Computed values

GaN6ScY4 (space group C2/m) / mBEEF (remark: doubtful: it includes the strain energy of another functional's geometry) / formation energy from the elements: -1.54 eV/atom
In4S4Si (space group Cc) / PET-OMat-S (machine-learned potential) (remark: doubtful: it relaxed to a cell whose proportions differ from the given one's by over 8%) / formation energy from the elements: -0.45 eV/atom
FeGe2Sc2Sn4 (space group I4/mmm) / vdW-DF2 (remark: doubtful: it includes the strain energy of another functional's geometry) / formation energy from the elements: 0.20 eV/atom
Fe4Ni2InGa (space group P-4m2) / DFT-r2SCAN / formation energy from the elements: -0.06 eV/atom
TlNbF8 (space group Amm2) / WC / formation energy from the elements: -2.58 eV/atom
AuCaCdLa (space group F-43m) / PET-OMAD-S (machine-learned potential) / formation energy from the elements: -0.58 eV/atom
Co4Ti3 (space group I4/mmm) / DFT-r2SCAN / formation energy from the elements: -0.24 eV/atom
C4SiTaTi2 (space group P3m1) / SCAN (remark: doubtful: it includes the strain energy of another functional's geometry) / formation energy from the elements: -0.20 eV/atom
BrClILa (space group P-1) / MS1 (remark: doubtful: it includes the strain energy of another functional's geometry) / formation energy from the elements: -2.13 eV/atom
Mo3Ru2Ni (space group P-6m2) / vdW-DF-C09 (remark: doubtful: it includes the strain energy of another functional's geometry) / formation energy from the elements: 0.09 eV/atom
BaPb2Te3 (space group P-3m1) / DFT-r2SCAN / formation energy from the elements: -1.02 eV/atom
AlGa4In2Sb7 (space group R3m) / PET-MAD-S 1.6 (machine-learned potential) / formation energy from the elements: -0.23 eV/atom